Relaxed structures from a DFT study of F on O's site next to N on O's site in ZrSiO4 (I41/amd)

They can include metastable forms, forms that only their symmetry keeps from distorting, and reference structures, such as a clean host or a free molecule. Many lattices were held, and may come from another functional. Learned potentials proposed many of the starting structures, and made any amorphous part.

A supercell with the defect (1 F, 1 N, 118 O, 30 Si and 30 Zr atoms, charge +1, net moment 1 μB), relaxed in HSE06:
180
Lattice="-9.9342 3.3114 -8.982 3.3114 9.9342 8.982 9.9342 -3.3114 -8.982" pbc="T T T"
O -0.017 0.434 -16.795
Si -0.004 1.654 -15.719
O -1.224 1.661 -14.642
O 1.213 1.653 -14.641
Zr -3.311 1.713 -14.22
O 3.309 -0.436 -13.807
O -0.006 3.749 -13.141
Zr 0.004 1.654 -12.726
O -2.1 1.65 -12.308
O -4.523 1.651 -12.308
O 2.095 1.654 -12.309
O 2.09 4.961 -11.642
Zr 6.624 -1.643 -11.243
Si -3.311 1.663 -11.221
Si 3.31 1.655 -11.228
Zr -0.003 4.963 -11.23
O 0.007 0.433 -10.817
O -6.619 2.874 -10.811
O -0.003 2.868 -10.808
O 3.312 0.438 -10.151
O -3.311 2.879 -10.147
O 3.308 2.871 -10.149
O 3.307 7.059 -10.142
Si 0.001 1.646 -9.736
Si 6.625 1.669 -9.733
Zr -3.315 4.972 -9.729
Zr 3.305 4.961 -9.726
O 5.409 -1.62 -9.325
O 7.843 -1.618 -9.326
O -5.405 4.968 -9.311
O -1.223 4.952 -9.299
O 1.216 4.951 -9.299
O 5.399 4.976 -9.31
O -1.217 1.63 -8.659
O 1.218 1.633 -8.657
O 5.408 1.671 -8.656
O 1.213 8.319 -8.669
Si 6.627 -1.584 -8.256
Zr -3.313 1.662 -8.231
Zr 3.314 1.653 -8.235
Si -0.003 4.925 -8.228
Si -6.623 4.966 -8.235
Zr 3.322 8.276 -8.242
O 3.315 -0.443 -7.817
O 3.308 3.749 -7.812
O -3.311 3.753 -7.812
O -3.299 6.19 -7.815
O 3.294 6.186 -7.813
O 6.625 -0.391 -7.158
O -0.002 3.692 -7.162
O -6.624 3.751 -7.155
O 6.613 3.767 -7.151
O -6.618 6.18 -7.154
O 6.612 6.195 -7.152
N -0.002 6.203 -7.049
Zr 0.002 1.595 -6.756
Zr -0.001 8.409 -6.831
Zr 6.623 1.69 -6.738
Si -3.306 4.972 -6.738
Si 3.302 4.967 -6.737
O -2.092 1.649 -6.325
O 2.093 1.642 -6.321
O -4.53 1.662 -6.32
O 4.529 1.661 -6.319
O 8.718 1.661 -6.319
O -4.503 8.276 -6.325
O -2.048 8.255 -6.298
O 2.046 8.251 -6.298
O 4.501 8.277 -6.326
O -4.515 4.974 -5.653
O -2.072 4.977 -5.672
O 2.068 4.972 -5.67
O 4.511 4.973 -5.651
O 8.714 4.97 -5.656
Si -3.309 1.658 -5.246
Si 3.31 1.654 -5.243
Si 9.934 1.655 -5.238
Zr -0.002 4.813 -5.221
Zr -6.624 4.965 -5.242
Zr 6.619 4.979 -5.238
Si -3.292 8.278 -5.241
Si 3.29 8.274 -5.241
O -0.001 9.483 -4.855
O 0.003 0.393 -4.82
O 6.625 0.457 -4.813
O 0.002 2.804 -4.833
O 6.623 2.887 -4.818
O -6.62 7.053 -4.82
O 6.615 7.068 -4.824
F -0.001 7.071 -4.591
O 3.318 0.439 -4.161
O -3.298 2.879 -4.169
O 3.299 2.874 -4.167
O 9.934 2.871 -4.158
O -3.289 7.065 -4.158
O 3.288 7.061 -4.157
O -3.302 9.496 -4.165
O 3.301 9.494 -4.169
Si 0.003 1.597 -3.736
Si 6.624 1.676 -3.736
Zr -3.321 4.973 -3.739
Zr 3.318 4.964 -3.737
Zr 9.935 4.969 -3.749
Si -6.628 8.267 -3.739
Si 6.624 8.283 -3.745
Si -0.001 8.435 -3.65
O -5.406 4.968 -3.324
O -1.209 4.958 -3.335
O 1.209 4.956 -3.335
O 5.404 4.972 -3.322
O 7.839 4.975 -3.325
O -1.214 1.636 -2.668
O 1.22 1.636 -2.665
O 5.406 1.669 -2.662
O 7.84 1.666 -2.658
O -5.411 8.274 -2.663
O 5.408 8.283 -2.667
O 7.842 8.283 -2.671
O -1.23 8.338 -2.642
O 1.229 8.337 -2.643
Zr 3.314 1.654 -2.247
Si 0 4.97 -2.241
Si 6.624 4.974 -2.246
Zr -3.336 8.289 -2.237
Zr 3.335 8.278 -2.24
O 3.309 3.749 -1.83
O 9.931 3.749 -1.825
O -3.308 3.766 -1.835
O -3.307 6.196 -1.832
O 3.305 6.181 -1.829
O 9.935 6.195 -1.846
O -3.317 10.377 -1.826
O 0.001 3.753 -1.167
O 6.627 3.758 -1.164
O 0.002 6.199 -1.18
O 6.618 6.19 -1.168
O -0.003 10.377 -1.161
Si 9.933 4.981 -0.774
Zr 0.003 1.654 -0.749
Si 3.307 4.964 -0.749
Zr -0.001 8.285 -0.703
Zr 6.63 8.283 -0.75
Si -3.31 11.594 -0.748
O 2.094 1.656 -0.329
O -2.1 8.284 -0.322
O 2.099 8.262 -0.326
O 4.535 8.263 -0.332
O -2.091 4.986 0.326
O 2.093 4.963 0.332
O 4.528 4.962 0.327
O 8.72 5.011 0.314
O -4.529 11.595 0.33
O -2.096 11.592 0.332
Zr 6.61 4.969 0.74
Si 3.318 8.25 0.746
Zr 0.001 4.963 0.752
Si -3.319 8.292 0.751
O 0 2.87 1.166
O -0.001 7.062 1.171
O 6.644 7.056 1.171
O 0.001 9.493 1.173
O 3.321 7.038 1.827
O 9.937 7.133 1.804
O 3.317 9.464 1.824
Si 6.63 8.277 2.246
Zr -3.315 11.596 2.248
Zr 3.313 4.953 2.25
Si 0 8.276 2.255
O 1.218 4.962 2.666
O 1.219 8.27 3.326
O 5.414 8.271 3.325
O 7.851 8.285 3.322
Zr 3.316 8.247 3.744
O 3.313 6.168 4.162
O 0 10.377 4.813
Zr 6.62 8.28 5.24
O 2.094 8.264 5.66
O 4.53 8.262 5.66
Si 3.311 8.27 6.736
O 3.317 9.491 7.813
